Calculated properties

compound, space group, functional, remark, enthalpy of mixing ΔH_mix from the Fm-3m end members NaF and NaBr [meV/atom]
Na4BrF3, Pm-3m, PET-MAD-S 1.6 (machine-learned potential), doubtful: the cell and its end members may not have kept one structure, 226.0